Simulation summary

When a (110) slab of NaCl-type TlBr (18.6 Å thin film) is calculated with PW91 (remark: doubtful: it includes the strain energy of another functional's geometry), the specific surface energy is 0.12 J/m^2.
When a (11-20) slab of rhombohedral InGaPSb (R3m, rhombohedral) (4.2 Å thin film) is calculated with DFT (PBEsol), the specific surface energy is 0.49 J/m^2.
We ran SevenNet-l3i5 (machine-learned potential) on a (110) slab of tetragonal WMoN (I4₁md, tetragonal) (4.5 Å thin film) and found that its specific surface energy is 2.31 J/m^2.
When the (100) surface of Pd2InAs (Pmn21) (7.1 Å film) is calculated with WC (remark: doubtful: it includes the strain energy of another functional's geometry), the specific surface energy is 1.16 J/m^2.
When a (11-20) slab of hexagonal CsInO₂ (P6₃/mmc, hexagonal) (5.1 Å thin film) is calculated with MACE-MPA-0 (machine-learned potential), the specific surface energy is 0.40 J/m^2.
When the (100) surface of Cd4ZnTe5 (Imm2) (9.2 Å film) is calculated with DFT (PBE), the specific surface energy is 0.20 J/m^2.
We ran DFT (PBEsol) on a (100) slab of orthorhombic TiIrO₄ (Cmmm, orthorhombic) (6.4 Å thin film) and found that its specific surface energy is 1.27 J/m^2.
When a (010) slab of orthorhombic ordered Mg₀.₆Zn₀.₄O (Immm, orthorhombic) (4.3 Å thin film) is calculated with PBE+D3(BJ) (remark: doubtful: it includes the strain energy of another functional's geometry), the specific surface energy is 1.19 J/m^2.
We ran PET-OMat-S (machine-learned potential) on a (100) slab of monoclinic NbMoAs₄ (C2/m, monoclinic) (12.6 Å thin film) and found that its specific surface energy is 0.14 J/m^2.
We ran RPBE on the (001) surface of Co (Fm-3m) (19.0 Å film) (remark: doubtful: it includes the strain energy of another functional's geometry) and found that its specific surface energy is 2.18 J/m^2. Experimentally, Co (Fm-3m) has a mean surface energy of 1.95 J/m² (solid at melting point).
When a (100) slab of tetragonal BaRh₂AsP (I4mm, tetragonal) (5.9 Å thin film) is calculated with PET-MAD-S 1.6 (machine-learned potential), the specific surface energy is 1.09 J/m^2.
We ran DFT (r2SCAN) on the (101) surface of FeSn2 (I4/mcm) (8.1 Å film) (remark: not the ground state; doubtful: it includes the strain energy of another functional's geometry) and found that its specific surface energy is 0.67 J/m^2.